| crystal | space group | system | functional | remark | result |
|---|---|---|---|---|---|
| CoSi | P213 | free-standing 0.62 nm thick (110) film, 12 atomic layers, both faces Si-terminated and cut 0.58 Å above the next Co/Si layer, 300 K, current along [001] | DFT (r2SCAN) | not checked against measurements; magnetic here, unlike the bulk, perhaps spuriously; functionals differ widely on its moments | ballistic conductance per width 1.76 G₀/nm; ballistic conductance per cross-sectional area 0.220 ×10¹⁵ S/m²; ratio to the bulk's ballistic conductance per area 3.35; ratio to the bulk's conductivity (at the same constant relaxation time) 7.53; share of the ballistic conductance in the majority spin channel 100 % |
| CoAl | Pm3̄m | free-standing (110) slab, 1.2 nm thick,, 6 atomic layers, with 8.9 F atoms/nm² adsorbed in an ordered layer on the top face, 300 K, current along [1-10] | RPBE on rescaled PBEsol geometries | not checked against measurements | ballistic conductance per width 5.26 G₀/nm; ballistic conductance per cross-sectional area 0.335 ×10¹⁵ S/m²; ratio to the bulk's ballistic conductance per area 0.799; ratio to the bulk's conductivity (at the same constant relaxation time) 0.475; ratio to the clean film's ballistic conductance (along the same crystal direction) 0.815 |